Calculations on a V$_{Fe}^{0}$ center in FeAl$_{2}$ [Fd$\bar{3}$m] (24-atom supercell, Al-rich conditions) with LAK (remark: doubtful: it includes the strain energy of another functional's geometry) yield an E$_{form}$ of -1.29 eV.
Calculations on a neutral Pd-on-Sc antisite in ScPd2Ni [P4/mmm] (32-atom cell, from the pure elements) with HSE (remark: doubtful: it includes the strain energy of another functional's geometry) yield an E$_{form}$ of 0.43 eV.
Calculations on a V$_{Ta}^{0}$ center in TiTaB$_{3}$ [Cmcm] (50-atom cell, μ$_{i}$ = μ$_{i}$(pure element)) with TM (remark: doubtful: it includes the strain energy of another functional's geometry) yield an E$_{form}$ of 5.33 eV.
Calculations on an Ag$_{Au}^{0}$ center (8-fold site) in Sr$_{3}$Au$_{9}$Ag$_{2}$ [C2/m] (28-atom cell, μ$_{i}$ = μ$_{i}$(pure element)) with HSE (remark: doubtful: it includes the strain energy of another functional's geometry) yield an E$_{form}$ of 0.28 eV.